r2SCAN predicts that manganese on the aluminum sublattice at the Al-core 90° Shockley partial dislocation in AlAs (aluminum arsenide) (space group F-43m) (Burgers vector 1/6⟨112⟩, line along ⟨110⟩, glide plane (111), core structure: glide set, with the double-period reconstruction, one defect per 16.1 Å of line) has a shortest bond length of Mn at the dislocation core in the +1 charge state of 2.49 Å, a Löwdin atomic charge of Mn at the dislocation core (defect charge state +1) of 1.09 e, a Hirshfeld moment on the Mn atom at the dislocation core (q = +1) of 4.35 μB, a distance of the lowest-energy site from the dislocation core centre, charge state +1 of 1.0 Å and an excess Voronoi volume, in the undecorated dislocation core, of the lowest-energy site for defect charge +1 of 2.3 %.